Simulation summary

Q: What does DFT-HSE06 give for C substituting for P in cubic BP (defect charge of -1) (remark: from a small supercell, whose images affect the defect strongly)?
A: The distance from C to B (the 4 nearest B) is 1.71 Å and the stretching force constant between C and B (the 4 nearest B) is 6.4 eV/Å².

Task: estimate the DFT-HSE06 result for C substituting for N in zinc blende BN (defect charge of -1).
Answer: distance from C to B (the 4 nearest B) 1.55 Å and stretching force constant between C and B (the 4 nearest B) 17.6 eV/Å²